orthorhombic Fe3Ni2(100) surface (Pmna, orthorhombic), 6.0-Å-thick slab
functional: MACE-MPA-0 (machine-learned potential)
surface formation energy: 2.10 J m⁻²